Calculated properties

self-diffusion along the Σ9 (114)[1-10] symmetric tilt GB in fcc Au
functional: GGA-PBEsol
remark: the same calculation in r2SCAN missed its lab check; may depend on the cell's width
migration barrier of the Au self-interstitial (along [22-1]): 0.47 eV

hydrogenated amorphous silicon carbide (SiC:H) with 42% H (modelled as Si40C44H60), reaction Si-C + HCl → Si-Cl + H-C of one molecule with one Si-C bond, at one 1.92 Å bond picked as typical, with the attacked Si bonded to 4 C, and the leaving C to 2 H and 2 Si at angles of 103°, 109° and 120° to the bond
functional: PBE0-D3(BJ) on r2SCAN+rVV10 geometries
remark: the same calculation in r2SCAN+rVV10 missed its lab check on reaction energies; the glass is a bond-switching model
reaction energy (from the free gas and the empty glass, negative if favourable): 1.46 eV

single Se atom on free-standing 1H-MoS2 (monolayer), O_S substitutional defect on the upper face, landing site when arriving from above
functional: r2SCAN+rVV10
height above the sheet's mid-plane: 3.59 Å
Bader charge of Se: -0.04 e
magnetic moment in the PAW sphere of Se: 0.00 μB
shortest distance from the guest Se to the sheet's S: 2.08 Å
largest displacement of an atom of the sheet: 0.04 Å
net spin moment: 0.00 μB

O interstitial near the amorphous Al2O3/amorphous InGaZn4O7 interface, 5.1 Å deep in the amorphous Al2O3 measured from interface #1, number of Al bonds 3 for charge 0 e and 3 for charge -2 e
functional: HSE
remark: one site in one model; shallow levels aren't counted; the defect moves or rebonds away from this site
stable charge with the Fermi level at the VBM of amorphous InGaZn4O7: 0.00 e
stable charge with the Fermi level at the CBM of amorphous InGaZn4O7: -2 e

a Si dangling bond (backed by three Si) near the interface of HfO2 on Si(001), 0.7 Å into the Si from interface 2, the lower (001) face of Si against HfO2, total charge 0, reaction: Si-H + H2O → Si-OH + H2
functional: HISS
remark: one path at one site in one model; an end point may not be fully relaxed; more than one step, with one saddle converged; not checked against measurements
energy of the transition state relative to the neutral passivated site alone and H2O in the gas: 0.28 eV

2H-MoSe2 (P63/mmc), Ni on Mo's site
functional: r2SCAN+rVV10 with HSE06 band edges
remark: such peaks were too low in GaN; this method missed its lab check on levels
emission peak if radiative (electron capture at charge 0): 0.72 eV

wurtzite AlN (P63mc), Ca on Al's site next to Ca on Al's site, charge +1, spin 3/2, about C1 symmetry, nucleus: Al with 4 N at 1.85 to 1.90 Å, 3.54 Å from the atom with the most spin
functional: HSE
remark: the ground state is unsure; the sign means little, as η is near 1
quadrupole coupling eQVzz/h of ²⁷Al: 6.42 MHz
field-gradient asymmetry η: 0.90

Al2O3 on the As-terminated (001) face of GaAs, As atom (bonded to 1 Al at 2.33 Å and 2 Ga at 2.38 to 2.41 Å; 3.8 Å from the defect's centre; 1.1 Å into the GaAs from the interface) at an As dangling bond (backed by two Ga) (charge -1; 0.5 Å into the GaAs from the interface) in a stack
functional: r2SCAN ΔSCF on HSE06 geometries
remark: atoms' shifts narrowly missed their lab check; one small model of the interface
core-level As 3d binding-energy shift (relative to the mean line inside the GaAs without the defect): -1.01 eV

HfZrO4 (Pc), Al on Zr's site next to interstitial H, net spin 1 μB at charge -1 and 0 μB at charge -2, in a metastable form at charge -2
functional: DD-r2SCAN + one-dimensional multiphonon theory with HSE06 coupling
remark: one charge is never the lowest (negative U); such values missed their lab check badly, and real capture can be far faster
direct multiphonon capture cross-section at 300 K (electron capture at charge -1): 1.5e-17 cm²

amorphous oxide with a metal composition of In:Ga:Zn = 10:1:1, Zn atom (neighbours O at 1.94, 1.94, 1.96 and 2.17 Å; nearest metal In at 2.97 Å; 2.18 Å from the defect) at an O vacancy (charge +2; the missing O was bonded to 2 In and 2 Zn; nearest metals Zn at 2.2 Å, In at 2.3 Å, In at 2.5 Å, Zn at 2.5 Å and In at 3.4 Å)
functional: HSE06 ΔSCF on r2SCAN geometries
remark: not checked against measurements; a learned potential made the glass; without the cell's charged background, about 0.2 eV higher per unit of positive charge
core-level Zn 2p binding-energy shift (relative to its element's mean in the defect-free film): 0.38 eV

C (Fd-3m), interstitial Cu, charge -2, 1 unpaired electron, no free-carrier scattering, 1e20 defects/cm³
functional: HSE06 (partly with r2SCAN force constants) + T-matrix and Boltzmann transport
remark: the same calculation in r2SCAN missed its lab check on dopants that give free carriers; leaves out scattering by the defect's spin or reorientation; from a small supercell, whose images affect the defect strongly
lattice thermal conductivity at 300 K (free paths limited by boundaries to 20 nm): 55.6 W/(m K)
lattice thermal conductivity at 300 K (free paths limited by boundaries to 100 nm): 125 W/(m K)
lattice thermal conductivity at 300 K (free paths limited by boundaries to 1000 nm): 199 W/(m K)

free-standing 4-cation-layer film of hexagonal P-3m1 La2O3 with (10-10) faces, hkl for a 3.9 × 3.9 × 6.1 Å cell, 2×1 in-plane cell, +5 H2O per face per 48 Å²
functional: PBEsol on r2SCAN+rVV10 geometries
remark: the same calculation in r2SCAN+rVV10 missed its lab check
surface energy (mean of both faces, relative to the crystal and free H2O at 0 K): -0.97 J/m2